crystal  system  method  remark  result
SiH3CH3* → CH3* + SiH3* over NiSi(111) terminated by Ni and Si, Cl precoverage 6.9 nm⁻²  surface cell area 1.16 nm²  harmonic transition-state theory on r²SCAN+rVV10//rev-vdW-DF2  the same calculation in rev-vdW-DF2 missed its lab check on clean surfaces' barriers; the barrier may be too high, as the path starts above the reactants' lowest state; the saddle has no imaginary mode on a rigid slab; the layer rearranges into a higher form than its reference, and a lower one may exist  log10(kf/s⁻¹) at 200 °C -11.6; log10(kf/s⁻¹) at 300 °C -7.6; log10(kf/s⁻¹) at 400 °C -4.8; common logarithm of the reaction probability per surface collision from the gas phase at 300 °C, layer blocking not included -20.0
bixbyite In2O3  arsenic on the oxygen site (AsO), q = +3, As relaxed off-site to a vacancy–interstitial-like geometry, no electron–phonon scattering, defect density 1e20 cm⁻³  PBEsol (partly with r²SCAN force constants) + T-matrix and Boltzmann transport  the same calculation in r2SCAN missed its lab check on dopants that give free carriers; the defect's scattering is probably a little low  thermal conductivity (lattice part, 200 K) 9.42 W/mK; thermal conductivity (lattice part, 400 K) 5.71 W/mK; thermal conductivity (lattice part, 600 K) 4.34 W/mK